{"formula": "NiMo", "sg": "P4/mmm", "xc": "r2SCAN", "formation energy from the elements [eV/atom]": 0.05}
{"formula": "LiAsSe2", "sg": "R-3m", "xc": "PBEsol", "elastic modulus C33 [GPa]": 69.83, "elastic modulus C44 [GPa]": 27.54, "Poisson's ratio from the Hill-averaged bulk and shear moduli": 0.227, "longitudinal sound speed in the polycrystalline material [km s⁻¹]": 4.273, "aggregate shear-wave velocity VS [km s⁻¹]": 2.539, "Debye temperature derived from elastic moduli [K]": 308.9}
{"formula": "ordered Ba0.5Sr0.5HfO3", "sg": "Fm-3m", "xc": "PBEsol", "frequency of the lowest Γ-point optical mode (negative values denote imaginary frequencies) [1/cm]": -131.4}
{"formula": "SnCa3I8", "sg": "P3m1", "case": "-1% biaxial strain in the (0001) plane", "xc": "LDA", "remark": "doubtful", "harmonic average of the effective mass of holes over crystal directions [m_e]": 1.726}